DFT results

| Formula | Case | Theory | Remark | Theoretical E − E_VBM of the second-lowest majority-spin impurity band in the gap, band average [eV] | Theoretical second-lowest majority-spin gap impurity band minimum relative to the VBM [eV] | Theoretical maximum energy of the second-lowest majority-spin in-gap impurity band above the VBM [eV] | Occupation fraction of the 2nd-lowest majority-spin gap-state band [%] | Te weight of the second-lowest majority-spin in-gap impurity band [%] | Weight of the second-lowest majority-spin in-gap impurity band on the atoms neighboring Te [%] |
|---|---|---|---|---|---|---|---|---|---|
| tellurium-doped R3m InGaZnO4 with a dopant concentration of 1.4×10²¹ cm⁻³ (11.1% of the gallium sites) | crystal with Ga and Zn in separate layers, periodic array of neutral dopants, at the undoped r2SCAN lattice, site symmetry m, no spin-orbit coupling | HSE06 on r2SCAN geometries | not checked against measurements; another form is close in energy, and other methods may prefer it | 2.04 | 2.00 | 2.08 | 100 | 53 | 30 |